First-principles data

2H-AlN, Sc-for-Al substitution next to H at an interstitial site (Sc_Al–H_i), charge -1, Cs symmetry, local vibrational mode: the 3rd highest of 3
functional: HSE06 at r²SCAN's lattice
ω_harm: 1291 cm^-1